Within DFT (r2SCAN), tetragonal ZnTiHf (I4mm, No. 107) is found to have a dNN(Ti–Zn) of 2.74 Å and a dNN(Hf–Zn) of 2.91 Å.
HfPd2Au6 (C2/m) was studied in DFT (r2SCAN), where its dNN(Hf–Pd) equals 2.82 Å, its dNN(Pd–Au) equals 2.83 Å and its shortest Au–Au distance equals 2.84 Å.
Within r²SCAN+rVV10, SrGeSe2 (Pmn21) is found to have a dNN(Ge–Se) of 2.66 Å and a dNN(Sr–Se) of 3.02 Å.
Within DFT (r2SCAN), orthorhombic SnHf2La (Cmcm, No. 63) is found to have a shortest Hf–Hf distance of 3.05 Å, a dNN(Hf–Sn) of 3.13 Å and a dNN(La–Sn) of 3.31 Å.
AcPuO4(OH)2 (P-1) was studied in DFT (r2SCAN), where its dNN(O–H) equals 0.98 Å, its dNN(Pu–O) equals 1.83 Å and its dNN(Ac–O) equals 2.62 Å.
triclinic AlCr8Zr3 (P1, No. 1) was studied in DFT (r2SCAN), where its shortest Cr–Cr distance equals 2.44 Å, its dNN(Zr–Cr) equals 2.88 Å and its dNN(Cr–Al) equals 2.92 Å.
Within DFT (r2SCAN), orthorhombic SnTiY2O7 (Imma, No. 74) is found to have a dNN(Ti–O) of 1.95 Å, a dNN(Sn–O) of 2.05 Å and a dNN(Y–O) of 2.21 Å.
Within DFT (r2SCAN), YFeRh4Ga2 (P4/mmm) is found to have a dNN(Fe–Rh) of 2.59 Å, a dNN(Rh–Ga) of 2.59 Å and a dNN(Y–Rh) of 2.79 Å.
ErScO2Se (P21/m) was studied in DFT (r2SCAN), where its dNN(Sc–O) equals 2.04 Å, its dNN(Er–O) equals 2.20 Å and its dNN(Sc–Se) equals 2.74 Å.
Within r²SCAN+rVV10, tetragonal Sn2KCs2Cl7 (I4/mmm, No. 139) is found to have a dNN(Sn–Cl) of 2.75 Å, a dNN(Cs–Cl) of 3.38 Å and a dNN(K–Cl) of 3.73 Å.
Within DFT (r2SCAN), monoclinic InPtSr3 (C2/m, No. 12) is found to have a dNN(Sr–Pt) of 2.98 Å and a shortest In–In distance of 3.25 Å.
Within DFT (r2SCAN), tetragonal CeLi2PN (I4/mcm, No. 140) is found to have a dNN(Li–N) of 2.21 Å, a dNN(Ce–N) of 2.22 Å and a dNN(Li–P) of 2.62 Å.
orthorhombic Zn6Au2Cu3 (Imm2, No. 44) was studied in DFT (r2SCAN), where its dNN(Cu–Zn) equals 2.48 Å, its shortest Zn–Zn distance equals 2.53 Å and its dNN(Au–Zn) equals 2.60 Å.
Within r²SCAN+rVV10, orthorhombic AuCeBaSe3 (Cmcm, No. 63) is found to have a dNN(Au–Se) of 2.60 Å, a dNN(Ce–Se) of 2.96 Å and a dNN(Ba–Se) of 3.23 Å.
Within r²SCAN+rVV10, monoclinic Bi2AgSbTe4 (P2/m, No. 10) is found to have a dNN(Ag–Te) of 3.04 Å, a dNN(Sb–Te) of 3.09 Å and a dNN(Bi–Te) of 3.16 Å.
Within DFT (r2SCAN), Cr2Co3Ni3 (Pmmm) is found to have a shortest Co–Co distance of 2.49 Å, a dNN(Co–Ni) of 2.49 Å and a dNN(Cr–Ni) of 2.49 Å.
Within DFT (r2SCAN), tetragonal SnAu2SrGe (P4/nmm, No. 129) is found to have a dNN(Au–Ge) of 2.51 Å, a dNN(Au–Sn) of 2.85 Å and a dNN(Sr–Au) of 3.43 Å.
HfZr2N (Immm) was studied in DFT (r2SCAN), where its dNN(Hf–N) equals 2.19 Å and its dNN(Zr–N) equals 2.27 Å.
rhombohedral ZrLaAs2 (R-3m, No. 166) was studied in DFT (r2SCAN), where its dNN(Zr–As) equals 2.78 Å and its dNN(La–As) equals 3.02 Å.
Within DFT (r2SCAN), monoclinic Cu3Ca2Si (Cm, No. 8) is found to have a dNN(Cu–Si) of 2.41 Å and a dNN(Ca–Cu) of 2.90 Å.
tetragonal BiSn4Ba3 (I4/mcm, No. 140) was studied in DFT (r2SCAN), where its shortest Sn–Sn distance equals 2.99 Å and its dNN(Ba–Bi) equals 3.37 Å.
Cs2NaInH6 (Fm-3m) was studied in DFT (r2SCAN), where its dNN(In–H) equals 1.97 Å, its dNN(Na–H) equals 2.45 Å and its dNN(Cs–H) equals 3.14 Å.
Within DFT (r2SCAN), monoclinic Be2ZnNa2O4 (C2/m, No. 12) is found to have a dNN(Be–O) of 1.59 Å, a dNN(Zn–O) of 2.03 Å and a dNN(Na–O) of 2.42 Å.
tetragonal ZnIr3Cr2 (P4/mmm, No. 123) was studied in DFT (r2SCAN), where its dNN(Cr–Ir) equals 2.60 Å and its dNN(Ir–Zn) equals 2.67 Å.